gas-phase dissociative electron attachment e⁻ + GeMe3(SiCl3) → GeMe3⁻ + SiCl3 by ωB97M-V//ωB97X-D3(BJ) (remark: not checked against measurements) -> 0 K thermochemical limit for the reaction 2.15 eV
formation of the SnI₃⁺/F⁻ ion pair in electron collisions with free SnFI₃ molecules by ωB97M-V//ωB97X-D3(BJ) (remark: not checked against measurements) -> 0 K thermochemical limit for the reaction 8.87 eV
gas-phase ion-pair formation e⁻ + InCl3(py) → InCl3⁻ + pyridine⁺ + e⁻, py: pyridine by r2SCAN-D4//ωB97X-D3(BJ) (remark: not checked against measurements) -> 0 K thermochemical limit for the reaction 7.70 eV
dissociative attachment process e + TeH(CF₃) → H⁻ + Te(CF₃) in the gas phase by ωB97M-V//ωB97X-D3(BJ) (remark: not checked against measurements) -> 0 K thermochemical limit for the reaction 1.95 eV
gas-phase dissociative ionization e⁻ + TiCl3(NEtMe) → TiCl2(NEtMe)⁺ (rearranged) + Cl + 2 e⁻ by r2SCAN-D4//ωB97X-D3(BJ) (remark: not checked against measurements) -> 0 K thermochemical limit for the reaction 11.49 eV
the gas-phase dissociative ionization e⁻ + Fe(C4H6)(CO) → Fe(C4H6) + CO⁺ + 2 e⁻, ligand: butadiene by PBE0-D3(BJ)//ωB97X-D3(BJ) (remark: not checked against measurements) -> 0 K thermochemical limit for the reaction 15.63 eV
the gas-phase dissociative ionization e⁻ + NiCl2(OMe2) → NiCl(OMe2)⁺ + Cl + 2 e⁻ by r2SCAN-D4//ωB97X-D3(BJ) (remark: not checked against measurements) -> 0 K thermochemical limit for the reaction 11.00 eV
gas-phase dissociative electron attachment e⁻ + SbH2Ph → SbH2 + Ph⁻ by r2SCAN-D4//ωB97X-D3(BJ) (remark: not checked against measurements) -> 0 K thermochemical limit for the reaction 1.70 eV
gas-phase dissociative electron attachment e⁻ + S(OH)(OEt) → S(OEt)⁻ + OH by ωB97M-V//ωB97X-D3(BJ) (remark: not checked against measurements) -> 0 K thermochemical limit for the reaction 1.48 eV
gas-phase electron–GaClBr collision process yielding the GaBr⁺ fragment ion, a neutral Cl atom and 2 free electrons by PBE0-D3(BJ)//ωB97X-D3(BJ) (remark: not checked against measurements) -> 0 K thermochemical limit for the reaction 11.68 eV
gas-phase ion-pair formation e⁻ + MoCp(OH)2 → Mo(OH)2⁺ + Cp⁻ + e⁻ by r2SCAN-D4//ωB97X-D3(BJ) (remark: not checked against measurements; a ground state's spin is unsure) -> 0 K thermochemical limit for the reaction 8.65 eV
gas-phase ion-pair formation e⁻ + ZnCl(OMe) → ZnCl⁻ + OCH3⁺ (rearranged) + e⁻ by r2SCAN-D4//ωB97X-D3(BJ) (remark: not checked against measurements) -> 0 K thermochemical limit for the reaction 8.66 eV
the gas-phase dissociative electron attachment e⁻ + SiMe2(OSiMe3)2 → SiMe2(OSiMe3)⁻ + OSiMe3, parent molecule: octamethyltrisiloxane by r2SCAN-D4//ωB97X-D3(BJ) (remark: not checked against measurements) -> 0 K thermochemical limit for the reaction 4.86 eV
gas-phase ion-pair formation e⁻ + BCl(NMe2)2 → BCl(NMe2)⁺ + NMe2⁻ + e⁻ by ωB97M-V//ωB97X-D3(BJ) (remark: not checked against measurements) -> 0 K thermochemical limit for the reaction 10.64 eV
gas-phase dissociative electron attachment e⁻ + SnCl4(NCMe) → SnCl3(NCMe)⁻ (as loosely held pieces) + Cl, NCMe: acetonitrile by ωB97M-V//ωB97X-D3(BJ) (remark: not checked against measurements) -> 0 K thermochemical limit for the reaction -0.78 eV
gas-phase dissociative electron attachment e⁻ + MoCl3(OMe) → MoCl3 + OCH3⁻ by ωB97M-V//ωB97X-D3(BJ) (remark: not checked against measurements) -> 0 K thermochemical limit for the reaction 1.72 eV
the gas-phase dissociative electron attachment e⁻ + SnMe(OMe)2 → SnMe(OMe) + OCH3⁻ by B2GP-PLYP-D3(BJ)//ωB97X-D3(BJ) (remark: not checked against measurements) -> 0 K thermochemical limit for the reaction 0.29 eV
gas-phase dissociative electron attachment e⁻ + InMe2(OSiH3) → InMe(OSiH3)⁻ + CH3 by r2SCAN-D4//ωB97X-D3(BJ) (remark: not checked against measurements) -> 0 K thermochemical limit for the reaction 0.41 eV
gas-phase ion-pair formation e⁻ + SiH2Ph → SiHPh⁺ + H⁻ + e⁻ by ωB97M-V//ωB97X-D3(BJ) (remark: not checked against measurements) -> 0 K thermochemical limit for the reaction 9.82 eV
electron-impact fragmentation of As(OH)₃ gas into the positive ion As(OH)₂⁺ and the negative ion OH⁻ by PBE0-D3(BJ)//ωB97X-D3(BJ) (remark: not checked against measurements) -> 0 K thermochemical limit for the reaction 9.76 eV
gas-phase dissociative electron attachment e⁻ + SiMe3(CH2Ph) → SiMe3 + CH2Ph⁻ by PBE0-D3(BJ)//ωB97X-D3(BJ) (remark: not checked against measurements) -> 0 K thermochemical limit for the reaction 2.46 eV
the gas-phase dissociative ionization e⁻ + 1-C4F8 → CF3CFCFCF2 + F⁺ + 2 e⁻, parent molecule: octafluoro-1-butene by B2GP-PLYP-D3(BJ)//ωB97X-D3(BJ) (remark: this method's mean absolute error is over its lab check's limit) -> 0 K thermochemical limit for the reaction 21.84 eV
gas-phase dissociative electron attachment e⁻ + Ag(Me-amd) → Ag⁻ + Me-amd, Me-amd: N,N'-dimethylacetamidinato by B2GP-PLYP-D3(BJ)//ωB97X-D3(BJ) (remark: not checked against measurements) -> 0 K thermochemical limit for the reaction 0.88 eV
gas-phase dissociative electron attachment e⁻ + Ti(vinyl)Cl3 → TiCl3 + C2H3⁻ by r2SCAN-D4//ωB97X-D3(BJ) (remark: not checked against measurements) -> 0 K thermochemical limit for the reaction 2.16 eV
gas-phase dissociative ionization e⁻ + BMe3(NCMe) → BMe3 + MeCN⁺ + 2 e⁻, NCMe: acetonitrile by r2SCAN-D4//ωB97X-D3(BJ) (remark: not checked against measurements) -> 0 K thermochemical limit for the reaction 11.86 eV
gas-phase ion-pair formation e⁻ + ZrCp(NMe2)3 → ZrCp(NMe2)2⁺ + NMe2⁻ + e⁻ by ωB97M-V//ωB97X-D3(BJ) (remark: not checked against measurements) -> 0 K thermochemical limit for the reaction 8.34 eV
gas-phase dissociative electron attachment e⁻ + ZnMe(OCH2CF3) → Zn(OCH2CF3)⁻ + CH3 by r2SCAN-D4//ωB97X-D3(BJ) (remark: not checked against measurements) -> 0 K thermochemical limit for the reaction 1.03 eV
gas-phase reaction e + GeHBr → GeH + Br⁺ + 2e by CCSD(T)//ωB97X-D3(BJ) (remark: not checked against measurements) -> 0 K thermochemical limit for the reaction 15.07 eV
gas-phase dissociative ionization e⁻ + Si(SiMe3)F2 → Si(SiMe3)F⁺ + F + 2 e⁻ by CCSD(T)//ωB97X-D3(BJ) (remark: not checked against measurements) -> 0 K thermochemical limit for the reaction 12.95 eV
the gas-phase ion-pair formation e⁻ + AlH3(PH3) → AlH2(PH3)⁺ + H⁻ + e⁻ by ωB97M-V//ωB97X-D3(BJ) (remark: not checked against measurements) -> 0 K thermochemical limit for the reaction 8.69 eV
gas-phase dissociative ionization e⁻ + MgCp2 → MgCp + Cp⁺ + 2 e⁻ by PBE0-D3(BJ)//ωB97X-D3(BJ) (remark: not checked against measurements) -> 0 K thermochemical limit for the reaction 11.57 eV
the gas-phase dissociative electron attachment e⁻ + Fe(allyl) → Fe⁻ + allyl by ωB97M-V//ωB97X-D3(BJ) (remark: not checked against measurements; unsure, as CCSD(T) disagrees; a ground state's spin is unsure) -> 0 K thermochemical limit for the reaction 0.98 eV